First-principles data

Sb4STe5 (C2/m), sheet, 2 layers by LDA → electron affinity χ 4.68 eV
Hg5SeTe4 (I-4), (100) surface, 10.2 Å film by r2SCAN → electron affinity χ 3.99 eV
HgAs2 (P-3m1), (11-20) facet, 9.2 Å thick film by HSE06 → electron affinity χ 3.90 eV
thenardite-type Cd2SiO4, (001) facet, 14.8 Å thick film by r2SCAN → electron affinity χ 5.11 eV
CoVO4 (C2/m), (100) facet, 5.5 Å thick film by r2SCAN → electron affinity χ 6.66 eV
ordered Ga0.6Al0.4As (I-4m2), (100) facet, 4.0 Å thick film by HSE06 → electron affinity χ 3.43 eV
BiF3 (P-3c1), (0001) surface, 3.6 Å film by HISS → electron affinity χ 4.09 eV
Ba2ThCu2Se5 (C2/m), (010) surface, 8.4 Å film by PBEsol → electron affinity χ 3.17 eV
MgTi3O6 (R-3), (11-20) surface, 7.7 Å film by HISS → electron affinity χ 3.76 eV
RaPbTeO6 (P312), (11-20) facet, 5.5 Å thick film by PBEsol → electron affinity χ 5.32 eV
Bi2Sb2Ga2Te9 (C2/m), sheet, layer count 1 by r2SCAN+rVV10 → electron affinity χ 4.57 eV
Ba2PI (R-3m), (11-20) surface, 4.7 Å film by PBEsol → electron affinity χ 1.62 eV
InSbTe2 (R3m), (11-20) facet, 4.3 Å thick film by WC → electron affinity χ 3.64 eV
KYO2 (P63/mmc), (11-20) facet, 8.6 Å thick film by r2SCAN+D3(BJ) → electron affinity χ 0.81 eV
SrTe2 (I4/mcm), (100) facet, 10.4 Å thick film by HSE06 → electron affinity χ 3.48 eV
ordered Sn0.5Ge0.25Si0.25 (Ama2), (100) facet, hydrogen-terminated film, 8.5 Å thick by SG4 → electron affinity χ 3.55 eV